Simulation summary

Formula	System	Theory	Remark	Shortest edge of the pseudocubic cell [Å]	Middle edge of the pseudocubic cell [Å]	Longest edge of the pseudocubic cell [Å]
strontium-doped HfO2, monoclinic P21/c polymorph, 3.12% cation-site substitution, 1.56% of O sites vacant as compensation	film constrained in plane to the (111) net of the polar phase, biaxially strained by +1%, own lowest-energy orientation, alloy modeled by one Hf31SrO63 SQS	r2SCAN+rVV10	not checked against measurements	4.923	5.086	5.286